Formula, Symmetry, Case, Functional, Remark, Result
otherwise hydrogen-covered silicon (001)-(2×1) surface with SB steps in the rebonded configuration, -, "reaction SiHCl3(g) → SiHCl2* + Cl* (dissociative adsorption) at two neighbouring rebonded atoms at a step's foot (bare Si and bare Si), 4.73 nm² surface cell", RPBE//r²SCAN+rVV10, r2SCAN+rVV10 missed its lab check on barriers; a barrierless path may exist; a lower path may exist, "activation energy with respect to the adsorbed reactant 0.20 eV; apparent activation energy (TS relative to the separated reactants) 0.45 eV; reverse activation barrier Ea(rev) 2.27 eV; overall barrier height, largest energy difference between any state and a later, higher one 0.45 eV"
α-quartz SiO2, P3221, "S on O's site next to a vacancy of O, net spin 1 μB at charge +1 and 0 μB at charge 0, in a metastable form at charge +1", DD-r²SCAN, one charge is never the lowest (negative U); such values missed their lab check, "ΔE_rel at q = +1, initial geometry q = 0 1.13 eV; SHR in charge state +1, from the geometry of charge state 0 22; effective vibrational energy ħΩ of the charge +1 state along the +1/0 configuration coordinate 41 meV; ΔE_rel at q = 0, initial geometry q = +1 1.18 eV; SHR in charge state 0, from the geometry of charge state +1 21; effective vibrational energy ħΩ of the charge 0 state along the +1/0 configuration coordinate 46 meV"
otherwise H-covered 4H-SiC(000-1) with bilayer steps, -, "reaction H2O(g) → OH* + H* (dissociative adsorption; OH goes to the Si atom and H to the C atom) at an atom of a step's edge and a top atom bonded to it (bare Si and bare C), 2.62 nm² cell", transition-state theory on HSE06-D3(BJ)//r²SCAN+rVV10, r2SCAN+rVV10 missed its lab check on barriers, "log10 of the reaction rate per free site in s⁻¹ from the gas at 1 Torr and 1350 °C 4.7; log10 of the reaction rate per free site in s⁻¹ from the gas at 1 Torr and 1600 °C 4.5; log10 k (s⁻¹) for barrier crossing from the adsorbed state, 1350 °C 12.6; log10 k (s⁻¹) for barrier crossing from the adsorbed state, 1600 °C 12.6"
"amorphous mixed oxide of indium, gallium and zinc in the atomic proportions 5:1:6", -, "O atom (bonded to 2 In and 1 Zn at 1.90 to 2.16 Å), pristine structure from quench run 3", LAK on r²SCAN geometries, such values missed their lab check; a learned potential made the glass, ¹⁷O quadrupolar coupling constant C_Q 4.15 MHz
Ga2O3 in the amorphous phase, -, "O atom (bonded to 3 Ga; 3.75 Å from the defect) at interstitial H (charge -1; as a hydroxyl; nearest metals Ga at 2.0 Å, Ga at 2.5 Å, Ga at 2.5 Å, Ga at 3.1 Å and Ga at 3.7 Å)", HSE06 on r²SCAN geometries, "such values missed their lab check; a learned potential made the glass; metals trap two of the electrons, and in HSE06 such forms are almost never as stable as charge +1", ¹⁷O quadrupolar coupling constant C_Q 6.31 MHz
non-polar orthorhombic (Pbcn) Hf0.5Zr0.5O2 with Ce on 6.25% of the cation sites, -, "clamped to the polar phase's (001) plane at -3% biaxial strain, in its own lowest orientation, one quasi-random Hf15Zr15Ce2O64 cell", r²SCAN+rVV10, -, effective number of nearest neighbors of Ce 5.8; average bond length of Ce 2.219 Å; effective number of nearest neighbors of Hf 5.8; average bond length of Hf 2.071 Å; effective number of nearest neighbors of Zr 5.7; average bond length of Zr 2.081 Å
gas-phase dissociation BMe(NH2)⁻ → BMe + NH2⁻, -, -, ωB97M-V//ωB97X-D3(BJ), not checked against measurements; more diffuse functions might bind the anion more, energy of dissociation at 0 K 3.82 eV
O2 interstitial in melt-quenched amorphous InGaZnO4 (quench rate: 270 K/ps), -, "site bordering a void, geometry at charge 0: spin-triplet O2, one O without metal bonds, the other with d(O–In) = 2.52 Å", HSE06 (relaxed in HSE06), "a learned potential made the glass; not checked against measurements, and a related check on crystals missed; one site in one model", (-2/0) level's depth below the conduction band minimum 0.46 eV; (-1/0) level's depth below the conduction band minimum 0.71 eV; (-2/-1) level's depth below the conduction band minimum 0.20 eV